Calculated properties

Q: What does DD-PBE0 on HSE06 geometries give for the N<sub>O</sub>-Na<sub>Mg</sub> associate in magnesium oxide (MgO) (#225) (charge +1, spin 1/2, about Cs symmetry, nucleus: Mg with 6 O at 2.04 to 2.26 Å, 3.01 Å from the atom with the most spin, mean of 2 alike) (remark: this charge is never the stable one; the isotropic part lacks core polarization)?
A: The isotropic HFCC of magnesium-25 is -1.62 MHz and the b(²⁵Mg) = (A∥ − a)/2 is -0.31 MHz.

Q: What does r2SCAN give for the point defect Si<sub>N</sub> in Al<sub>7</sub>BN<sub>8</sub> (#8) (ordered alloy, Wyckoff position 2a, neighbors: 1 B + 3 Al, mean distance 1.83 Å)?
A: The on-site magnetic moment of Si in the 0 charge state, integrated over the PAW sphere is 0.23 Bohr magnetons.

Task: estimate the r2SCAN+rVV10 result for the band of the antisymmetric N-C stretch of CH3 bonded to N (mixed with the rock of CH3 bonded to C; 2 modes per cell) at the reacting site after the step O-H* + Mo(NtBu)2(NMe2)2 → O-Mo(NtBu)2(NMe2)* + HNMe2 on low-cristobalite SiO<sub>2</sub>(101) (single-silanol coverage: 4.9 nm⁻²) (cell covering 1.6 square nanometres) (remark: such values missed their lab check in r2SCAN+rVV10; the product may have lower forms).
Answer: ω<sub>harm</sub> (intensity-weighted mean) 1178 cm-1 and vibrational wavenumber in the harmonic approximation with hydrogen exchanged for deuterium 1102 cm-1

Task: estimate the r2SCAN+rVV10//rev-vdW-DF2 result for the reaction Ru(CH2CHCH2)2(cod)* → Ru(CH2CHCH2)(CH2CCH2)(cod)* + H* on Ru(0001) precovered with 7.5 CO per nm² (1.59 nm² cell, cod: 1,5-cyclooctadiene) (remark: the same calculation in rev-vdW-DF2 missed its lab check on clean surfaces' barriers).
Answer: E<sub>TS</sub> − E<sub>IS</sub>, with the adsorbed reactant as initial state 0.57 eV

Task: estimate the r2SCAN with half a core hole result for an O atom (neighbours Ga at 1.75 Å (which has 3 O), Zn at 1.89 Å (4 O), Zn at 1.91 Å (4 O); 3.47 Å from the defect) at an O vacancy (charge +2; the missing O was bonded to 2 Ga and 1 Zn; nearest metals Zn at 2.0 Å, Ga at 2.2 Å, Ga at 2.9 Å, Zn at 3.3 Å and Ga at 3.5 Å) in amorphous Ga-Zn oxide (Ga:Zn = 1:1) (1 eV broadening, energy scale calibrated to ZnO's measured peak) (remark: not checked against measurements; a learned potential made the glass).
Answer: O K-edge absorption intensity at the top of peak 1 of 4 (as a cross section) 1.17 Mb, O K-edge absorption cross section at the 2nd of 4 peaks 1.07 Mb, peak absorption cross section σ<sub>peak</sub> at the oxygen K edge (3rd peak out of 4) 0.57 Mb and photoabsorption cross-section σ at O K-edge peak 4 of 4 0.63 Mb

Q: What does RPBE//rev-vdW-DF2 give for SiHI<sub>2</sub> on Co/Si-terminated CoSi(100) + 3.2 Me-amd/nm² precoverage (1.56 nm² cell, Me-amd: N,N'-dimethylacetamidinate) (remark: the same calculation in rev-vdW-DF2 missed its lab check on clean surfaces; the layer has a lower arrangement that the search missed)?
A: The formation energy relative to HI(g), SiH<sub>4</sub>(g) and H<sub>2</sub>(g) is -0.25 eV.

Task: estimate the binary-encounter-Bethe (BEB) theory on G0W0 levels//ωB97X-D3(BJ) result for gaseous SiMe(NEt2) (name: (diethylamido)(methyl)silicon) (remark: not checked against measurements).
Answer: energy of the electron-impact ionisation cross-section maximum 69 eV

Q: What does r2SCAN give for interstitial Sr in amorphous AlN (in the +2 charge state, mean over the most stable site of each cell) (remark: a learned potential made the glass)?
A: The Bader charge of Sr is 1.49 e and the total spin moment of the cell is 0.0 Bohr magnetons.

Q: What does PBEsol on r2SCAN geometries give for Ga diffusing by the vacancy mechanism in niobium disilicide (NbSi<sub>2</sub>) (#180) (substituting for Si, as a complex with a vacant Si site) (remark: not checked against measurements; activation energies built on it missed their lab check)?
A: The barrier to migration parallel to the (001) plane is 0.77 eV, the upper-bound activation energy for migration in three dimensions is 0.86 eV and the energy of the highest solute–vacancy exchange transition state above the lowest-energy solute–vacancy pair is 0.63 eV.

Q: What does rev-vdW-DF2//r2SCAN+rVV10 give for the clean Rh(111) surface after uptake of 8.0 F atoms/nm² (simulation cell with a 0.75 nm² cross-section parallel to the surface) (remark: r2SCAN+rVV10 missed its lab check on level shifts; r2SCAN+rVV10's magnetism here may be an artefact)?
A: The electron work function is 7.20 eV and the work function change relative to the unmodified surface is 1.76 eV.

Task: estimate the r2SCAN result for magnesium aluminate (MgAl<sub>2</sub>O<sub>4</sub>) (#227) (spinel-type structure, shear on the (111) plane in the [1-10] direction, remaining stresses relaxed to zero) (remark: past the first instability in r2SCAN).
Answer: normal strain ε<sub>n</sub> across the shear plane at γ = 28% -0.2 %, normal strain ε<sub>n</sub> across the shear plane at γ = 31.5% -0.1 %, normal strain ε<sub>n</sub> across the shear plane at γ = 35% 0.3 %, normal strain ε<sub>n</sub> across the shear plane at γ = 38.5% 0.9 %, normal strain ε<sub>n</sub> across the shear plane at γ = 42% 1.6 % and normal strain ε<sub>n</sub> across the shear plane at γ = 43.8% 2.1 %

Task: estimate the PBEsol on r2SCAN geometries result for Ru migration by the interstitial mechanism in Ti (P63/mmc) (remark: not checked against measurements).
Answer: transition-state solution energy of Ru, highest saddle, vs. elemental bulk Ru 1.19 eV

Q: What does r2SCAN+rVV10 give for an unsupported (001) nanosheet comprising 6 cationic layers of antipolar Pbca-ZrO<sub>2</sub> (Miller indices based on a 10.1 × 5.3 × 5.1 Å unit cell, unpassivated, 2 Al_Zr + 1 V_O per 53 Å² cell, Al in the surface cation layer) (remark: not checked against measurements)?
A: The reaction energy for Al doping from corundum with monoclinic ZrO<sub>2</sub> as the by-product is 0.231 eV per Al and the change in E<sub>vac</sub>(dopant side) − E<sub>vac</sub>(far side) due to doping is -0.02 eV.

Task: estimate the r2SCAN ΔSCF on r2SCAN+rVV10 geometries result for a C atom (in a molecule with no bond to the surface; bonded to 3 H and C; one of 2 alike) of intact adsorbed Ru(EtCp)2 on amorphous Si<sub>3</sub>N<sub>4</sub> surface with 4.3 NH<sub>2</sub> and 4.3 NH groups per nm² (adsorbed at an areal density of 0.86/nm²) (remark: its lab check passed, but had no case like this; one small patch, and a learned potential made the glass; the surface is metastable, as it has a lower form).
Answer: C 1s binding energy (referenced to the vacuum level of the adsorbate-free surface, calibrated to one measured line) 289.14 eV

Task: estimate the HSE06 on r2SCAN geometries result for Cl-doped GaAs (F-43m, 6.9×10²⁰ cm⁻³, 3.12% of As sites substituted) (periodic doping, neutral dopants in a C<sub>2v</sub> configuration, cell held at the pristine r2SCAN size and shape, no spin-orbit interaction) (remark: not checked against measurements; other states lie between the host-like edges).
Answer: calculated shift in bandgap energy from the undoped to the doped crystal (host-like band edges) 0.116 eV and calculated E<sub>g</sub> between filled and empty bands (doped supercell, sampled k-points) 1.305 eV

Task: estimate the HSE06 on r2SCAN geometries result for an O atom (bonded to 1 In and 2 Ga at 1.80 to 2.14 Å) in amorphous In-Ga oxide (In:Ga = 1:2) (defect-free, quenched sample 7) (remark: such values missed their lab check; a learned potential made the glass).
Answer: ¹⁷O C_Q 4.48 MHz